{"compound": "TiMo₃S₂Te₆", "space_group": "Pm, no. 6", "system": "vanadium substituting for Mo (next to 2 S and 4 Te), 1 out of 6", "method": "r2SCAN+rVV10", "remark": "doubtful: it includes the strain energy of another functional's geometry", "substitution energy [eV]": -0.13}
{"compound": "palmierite-type Ba₃Nb₂O₈", "system": "Cs substituting for Ba (4-fold site), 1 out of 6", "method": "DFT-r2SCAN", "substitution energy [eV]": 5.78}
{"compound": "Ca₂GeS₄", "space_group": "Ama2, no. 40", "system": "Al substituting for Ge, 1 out of 4", "method": "DFT-PBEsol", "substitution energy [eV]": -0.29}
{"compound": "Cu₃SbSe₄", "space_group": "P4̄3m, no. 215", "system": "Bi substituting for Se, 1 out of 16", "method": "r2SCAN+SOC", "remark": "doubtful: it includes the strain energy of another functional's geometry", "substitution energy [eV]": 1.13}